Computed values

We ran DFT-PBEsol on 4-atom Mn nucleus on a Pt(111) substrate (lowest form found, unreacted with the surface) (remark: the same calculation in r2SCAN+rVV10 missed its lab check) and found that its energy gain per atom on clustering of isolated adatoms (positive if clustering is favourable) is -0.01 eV, its binding energy of one atom to the rest of the adsorbed cluster, relative to an isolated adatom (positive if bound) is -0.01 eV, its binding energy per atom relative to free atoms (positive = bound) is 4.36 eV and its energy cost of dividing into two surface-bound clusters with 2 and 2 atoms is 0.16 eV.